Computed values

When the band of the O-H stretch of OH bonded to Hf (the 3rd highest in wavenumber of 3 such; one mode per cell) at the reacting site before the step Hf-O-H* + TiCl4 → Hf-O-TiCl3* + HCl (earlier: HfCl4 binds at O-H and loses Cl as HCl, then H2O replaces the grafted group's Cl with OH, releasing HCl (three times)) on α-cristobalite SiO2(101) with 4.9 single silanols per nm² (1.6 nm² cell) is calculated with rev-vdW-DF2 (remark: such values missed their lab check in r2SCAN+rVV10), the harmonic vibrational frequency is 3683 1/cm. When the band of the antisymmetric deformation of CH3 bonded to C (2 modes per cell) at the reacting site after the step O-SiMe3* + ZnEt2 → O-ZnEt* + SiMe3Et (earlier: SiMe3(NMe2) binds at O-H and loses NMe2 as HNMe2) on hydroxylated α-Al₂O₃(0001) (15.3 bridging OH/nm²) (1.4 nm² cell) is calculated with GGA-PBEsol (remark: such values missed their lab check in r2SCAN+rVV10; another conformer than in r2SCAN+rVV10; the product may have lower forms), the intensity-weighted mean harmonic frequency is 1417 1/cm. We ran GGA-PBEsol on the band of the antisymmetric C-H stretch of CH3 bonded to In (4 modes per cell) at the reacting site after the step InMe3 → InMe2* + Me* on Ru(0001), with a quarter layer of O in hcp hollows (2×2) (1.0 nm² cell) (remark: such values missed their lab check in r2SCAN+rVV10; another conformer than in r2SCAN+rVV10; the product may have lower forms) and found that its intensity-weighted mean harmonic frequency is 3067 1/cm. We ran r2SCAN+rVV10 on a loss peak (mostly the O-H stretch of OH bonded to Hf) in the infrared difference spectrum (after less before, reacting groups only, field normal to the surface, 20 cm-1 line width) of the step O-H* + MoOCl4 → O-MoOCl3* + HCl on hydroxylated m-HfO₂(1̄11) with 2.3 terminal and 2.3 bridging OH groups per nm² (1.3 nm² cell) (remark: such values missed their lab check in r2SCAN+rVV10; other bonds also changed, which the equation doesn't show; the product may have lower forms) and found that its harmonic vibrational frequency is 3809 1/cm. We ran r2SCAN+rVV10 on the band of the bend of OH bonded to Ga (mixed with the bend of OH bonded to two Zn; one mode per cell) at the reacting site before the step O-SiH3* + H2O → O-SiH2(OH)* + H2 (earlier: SiH3(NiPr2) binds at O-H and loses NiPr2 as HNiPr2) on OH-terminated amorphous InGaZnO₄ (6.9 OH nm⁻²) (1.2 nm² cell) (remark: such values missed their lab check in r2SCAN+rVV10; one small patch, and a learned potential made the glass) and found that its harmonic vibrational frequency is 814 1/cm. When the band of the bend of SiH bonded to three Si (4 modes per cell) at the reacting site after the step Si-H* + CoCp2 → Si-C5H5* + CoH(C5H5) on H-terminated Si(100)-(2×1) (one H per dimer atom) (1.2 nm² cell) is calculated with r2SCAN+rVV10 (remark: the product may have lower forms), the intensity-weighted mean harmonic frequency is 627 1/cm and the harmonic frequency with H replaced by D is 461 1/cm. We ran PBEsol at r2SCAN's lattice on the La_Zr–N_O center in ordered Hf₀.₅Zr₀.₅O₂ [#7] (polar orthorhombic phase, Hf and Zr in alternate (001) planes, charge 0, at a 3-fold site of O, C1 symmetry, local vibrational mode: the only one, mainly a stretch of O-N) (remark: its lab check passed, but had no case like this; may lie within the host's longitudinal optical band) and found that its harmonic frequency is 805 1/cm.